DFT results

Formula  Space group  System  Method  Remark  Result
transition state for diffusion of O into the Mo/Si-terminated tetragonal MoSi2(110) surface  -  most weakly bound O adatom at a coverage of 9.3 atoms/nm² (5 per cell), the rest remaining adsorbed, between its most stable surface site and its most stable subsurface site within 2.15 Å of the surface  rev-vdW-DF2  a whole plane shifted sideways, so it may depend on the slab's size; the highest saddle may be that of a move along the surface; the saddle leads to a state with a displaced host atom; the saddle leads to a state with another adatom moved  O z-coordinate relative to the top atoms of the clean slab (positive towards vacuum) 1.17 Å; d_min(O–Si) 1.68 Å; d_min(O–Mo) 2.00 Å; d(O–O) to the nearest other atom of the adlayer 2.60 Å; atoms-in-molecules (AIM) charge of oxygen -1.37 e
the reaction NH3* + Cl* → NH2* + HCl* on Al/Cu-terminated θ-CuAl2(101)  -  -  rev-vdW-DF2  not checked against measurements  ΔrE for separately adsorbed species 1.20 eV
initially clean InP(110) with 6.1 adsorbed HCl molecules per nm²  -  removal of one surface atom as InCl3(g), in-plane supercell area: 1.47 nm2  rev-vdW-DF2//r2SCAN+rVV10  not checked against measurements; a rebuilt layer, which a real surface needn't reach; an upper bound  lowest removal energy found among the sites, with any ligands supplied by the surface 1.63 eV
monoclinic HfO2  P21/c  Mg on Hf's site next to S on O's site, charge -1, spin 1/2, on the O site with 3 Hf at a mean 2.08 Å, about C1 symmetry, nucleus: O with 4 Hf at 2.14 to 2.23 Å, 2.9 Å from the atom with the most spin  HSE06  this charge is never the stable one  ¹⁷O HFC principal value Aii (lowest in magnitude) -5.24 MHz; ¹⁷O A-tensor eigenvalue of intermediate magnitude -5.27 MHz; ¹⁷O HFC principal value Aii (greatest in magnitude) -19.3 MHz; core-polarization contribution to the ¹⁷O isotropic hyperfine coupling constant 3.73 MHz
C  Fd-3m  Be on C's site next to Ge on C's site, charge -1, spin 1/2, about C3v symmetry, nucleus: C with 4 C at 1.52 to 1.56 Å, 2.67 Å from the atom with the most spin, mean of 3 alike  HSE06  -  ¹³C isotropic hyperfine parameter a_iso 9.64 MHz; dipolar ¹³C hyperfine coupling constant T (A∥ = a_iso + 2T) 1.79 MHz; Voronoi spin population of the atom 0.014 electrons; spin-up minus spin-down s occupation in the atom's PAW sphere 0.001 electrons; p-orbital spin population in the atom's PAW sphere 0.008 electrons
GaF3(01-12), fivefold site  -  reaction Ga(C2H5)2* + F* + C2H6(g) → Ga(C2H5)3* + HF(g) at a top Ga atom (originally bonded to 5 F), in-plane supercell area: 2.01 nm2  ωB97M-V//r2SCAN+rVV10  not checked against measurements; a state may be metastable  reaction energy of ligand uptake 1.79 eV
SiHCl2 adsorbed on Si-terminated CoSi2(111) precovered with 1.3 iPr-amd per nm²  -  1.49 nm² cell, iPr-amd: N,N'-diisopropylacetamidinate  r2SCAN+rVV10//rev-vdW-DF2  the same calculation in rev-vdW-DF2 missed its lab check on clean surfaces; the clean surface's cell may differ in width  adsorption energy difference from the bare surface (positive if weaker) -0.25 eV
adsorbate-free Mo(110)  -  band of the symmetric stretch of H bonded to Mo and Si (mixed with the antisymmetric stretch of H bonded to Mo and Si; one mode per cell) at the reacting site after the step SiH3* → SiH2* + H* (earlier: SiH4 dissociates at its bond to H), slab model with a cell area of 1.1 nm²  PBEsol  not checked against measurements; the product may have lower forms  per-cell infrared absorption intensity for light polarized normal to the surface 7.1 km/mol
F/Si(100) at a coverage of 13.5 atoms/nm² (starting from the clean p(2×2) buckled-dimer surface)  -  one impact of a neutral 50 eV Ar atom, incident along the normal, on a line that passes 1.99 Å from F 0.9 Å above the top and 1.23 Å from F 0.2 Å below the top, slab at 0 K, depths below the host's highest atom, negative above it  r2SCAN molecular dynamics  one trajectory, not a mean  kinetic energy (KE) of the substrate atoms at a simulation time of 0.8 fs 0.00 eV; kinetic energy (KE) of the substrate atoms at a simulation time of 5 fs 0.00 eV; kinetic energy (KE) of the substrate atoms at a simulation time of 9.2 fs 0.00 eV; kinetic energy (KE) of the substrate atoms at a simulation time of 13.4 fs 0.06 eV; kinetic energy (KE) of the substrate atoms at a simulation time of 17.8 fs 0.71 eV; kinetic energy (KE) of the substrate atoms at a simulation time of 21.5 fs 4.04 eV
aqueous conversion of [Cd(CH2N5)(OH)(H2O)4] (distorted octahedral, singlet, ligand bound by 1 ring N) to [Cd(CH2N5)(OH)(H2O)3] (trigonal bipyramidal, singlet, ligand bound by 1 ring N)  -  balanced by liquid water; ligand, in any protonation state: 5-aminotetrazolate  ωB97M-V/SMD//B3LYP-D4 with no outer waters  not checked against measurements  standard ΔG at 25 °C -0.9 kJ/mol
RuAl(001)/BaTiO3(001)/RuAl(001) capacitor (P4mm film, Ru-terminated electrodes) under short-circuit boundary conditions  -  17 cation-containing layers, TiO2 facing the electrodes, RuAl of CsCl type strained into registry with the film, atomically abrupt, monodomain  PBEsol in Quantum ESPRESSO on r2SCAN+rVV10 geometries  not checked against measurements; the electrode is strained by up to 5.9%; carriers spilled into the film in r2SCAN+rVV10, so barriers and fields reflect a pinned band edge, not the interface  internal electric field along the film normal (positive along the polarization) -1.9 MV/cm
model 2 of the amorphous SiO2/amorphous InGaZnO4 heterostructure  -  In atom (bonded to 6 O at 2.07 to 2.38 Å; 3.4 Å from the defect's centre; 0.1 Å into the amorphous InGaZnO4 from the interface) at an O vacancy with added H and F (charge +2; 0.9 Å into the amorphous InGaZnO4 from the interface) in a stack  HSE06 ΔSCF  atoms' shifts narrowly missed their lab check; one small model of the interface  In 3d core-level shift relative to the same atom in the defect-free structure 0.61 eV
water attack on cluster-modeled SiO2 (Si(OH)F2-OSiH3) with Si-O bond rupture in aqueous solution  -  associative pathway in pure water, 2 extra explicit H2O  ωB97M-V/SMD//B3LYP-D4  this method missed its lab check  E_elec(RC) rel. to isolated reactants -39.3 kJ/mol; electronic energy of the first saddle point (Si–O bond making with H transfer) relative to the separated-reactant asymptote -4.2 kJ/mol; electronic energy change from the separated reactants to the first intermediate (adduct) -31.0 kJ/mol; electronic energy of the second transition state (hydrogen transfer) with respect to the isolated reactants -17.3 kJ/mol; ΔE_elec of INT2 (adduct) vs. separated reactants -22.6 kJ/mol; electronic energy ΔE of the third TS (rupture of the Si–O bond) measured from the isolated reactants -17.1 kJ/mol
ZrSiO4  I41/amd  La on Zr's site next to Y on Zr's site, charge 0, spin 1, about C1 symmetry, nucleus: La with 8 O at 2.30 to 2.48 Å, part of the defect, 4.85 Å from the atom with the most spin  r2SCAN on HSE06 geometries  the defect's images may have set the spin's place; the isotropic part lacks core polarization  isotropic hyperfine constant a_iso of ¹³⁹La 28.3 MHz; b(¹³⁹La) (A∥ = a_iso + 2b) 17.0 MHz
amorphous oxide of Ga and Zn in the atomic ratio 2:1  -  Zn atom (with a share of the trapped electrons; neighbours O at 2.00, 2.01 and 2.08 Å; nearest metal Zn at 2.39 Å; 2.55 Å from the defect) at interstitial H (charge -1; as a hydroxyl; nearest metals Ga at 2.4 Å, Zn at 2.5 Å, Zn at 3.1 Å, Ga at 3.1 Å and Zn at 3.2 Å)  LAK on r2SCAN geometries  such values missed their lab check; a learned potential made the glass; it may ionize in a larger cell; metals trap two of the electrons  ⁶⁷Zn C_Q -17.9 MHz; quadrupolar asymmetry parameter ηQ 0.55
amorphous SiO_x network with stoichiometry x = 1.75 (represented by Si40O70)  -  reaction Si-Si + HBr → Si-Br + H-Si of one molecule with one Si-Si bond, one scissile bond of 2.37 Å chosen for a low-energy transition state, 3 O and 1 Si around the attacked Si, 3 O and 1 Si around the leaving Si at 107°, 110° and 112° to the scissile bond  PBE0-D3(BJ) on r2SCAN+rVV10 geometries  not checked against measurements; the glass is a bond-switching model  energy of the pre-reaction complex relative to the gas-phase molecule and the bare glass -0.19 eV
diamond-cubic Ge  Fd-3m  C on Ge's site next to S on Ge's site, at the measured lattice, charge +1, spin 1/2, about C3v symmetry, nucleus: Ge with 1 C at 2.00 Å and 3 Ge at 2.46 to 2.50 Å, 2.0 Å from the atom with the most spin, mean of 3 alike  r2SCAN on HSE06 geometries  -  Voronoi spin population of the atom -0.016 electrons
amorphous oxide with a metal composition of In:Ga:Zn = 3:1:1  -  In atom (bonded to 5 O; 3.36 Å from the defect) at an O vacancy (charge +2; the missing O was bonded to 2 In and 1 Ga; nearest metals Ga at 1.8 Å, In at 2.0 Å, In at 2.5 Å, In at 3.4 Å and Zn at 3.5 Å)  LAK on r2SCAN geometries  such values missed their lab check, which had only other elements; a learned potential made the glass; includes a lasting rearrangement of the glass  quadrupole coupling constant C_Q of ¹¹⁵In -134 MHz
NH2NH adsorbed on Ru(0001) precovered with 5.9 C2H5 per nm²  -  1.02 nm² cell  optB88-vdW//rev-vdW-DF2  the same calculation in rev-vdW-DF2 missed its lab check on clean surfaces  formation energy relative to NH3(g) and H2(g) 0.97 eV; adsorption energy difference from the bare surface (positive if weaker) 0.90 eV
ordered Hf0.5Zr0.5O2  Pc  Co dopant on a Hf site, polar orthorhombic phase, Hf and Zr in alternate (001) planes, charge -2, spin 3/2, about C1 symmetry, nucleus: Hf with 7 O at 2.04 to 2.30 Å, 3.71 Å from the atom with the most spin  HSE06  hardly checked against measurements for such a metal; the isotropic part lacks core polarization  smallest-magnitude principal value of the ¹⁷⁷Hf hyperfine tensor 0.67 MHz; intermediate-magnitude principal value of the ¹⁷⁷Hf hyperfine tensor 0.74 MHz; ¹⁷⁷Hf HFC principal value Aii (greatest in magnitude) 1.03 MHz
hexagonal La2O3  -  H interstitial neighboring a Zr dopant on a La site, most stable configuration of each charge state  HSE06  not checked against measurements  change in defect formation energy at -1.5% volumetric strain under hydrostatic deformation, charge state +2, Fermi level at the VBM 39 meV; change in defect formation energy at +1.5% volumetric strain under hydrostatic deformation, charge state +2, Fermi level at the VBM -48 meV; strain-induced shift in formation energy under -2% in-plane biaxial strain on (001), q = +2, EF = E_VBM -70 meV; strain-induced shift in formation energy under +2% in-plane biaxial strain on (001), q = +2, EF = E_VBM 207 meV; E_form(ε = -1%) − E_form(ε = 0), uniaxial σ ∥ [100], q = +2, EF = EV, lowest-energy orientation 38 meV; E_form(ε = +1%) − E_form(ε = 0), uniaxial σ ∥ [100], q = +2, EF = EV, lowest-energy orientation 3 meV
a Ge dangling bond (backed by two Ge and one Si) near the interface of SiO2 on relaxed Si0.25Ge0.75(001)  -  0.5 Å into the Si0.25Ge0.75 from interface 2, total charge 0, reaction: Ge• + H2O → Ge-OH + H  HSE06  one path at one site in one model; the released atom ends up bonded, not free; an end point may not be fully relaxed; more than one step, with one saddle converged; the path dips below its end; not checked against measurements  energy of the transition state relative to the final state 0.27 eV
the aqueous cleavage of the Si-O bond of Si(CH=CH2)(CH3)2-OSiH3 (a cluster model of a silylated oxide or low-k film) by water  -  3 further explicit waters, in pure water, an alternative to the lowest path found, associative path  ωB97M-V/C-PCM//B3LYP-D4  this method missed its lab check  Gibbs energy of activation at 25 °C taken as the largest increase from the reactants or any preceding minimum 156.3 kJ/mol
wurtzite ZnO containing 16.7 at.% cobalt relative to total cations  -  no applied stress, one SQS realization with cell contents Zn40Co8O48  HSE06  the same calculation in r2SCAN+rVV10 missed its lab check; an electronic state is unsure  ordinary component of the high-frequency dielectric tensor, E ⊥ c 3.78; optical dielectric constant along the c-axis 3.83